First-principles data

According to PBE+D3(BJ), romarchite (tin(II) oxide) (+2% biaxial strain in the (001) plane, other dimensions held) has a computed band gap of 0.34 eV. Experimentally, unstrained SnO (P4/nmm) has a band gap of 0.7 eV.

According to DFT-PBE, Y3TaO7 in Cmme has an energy relative to the C2221 structure of 277.2 meV/atom.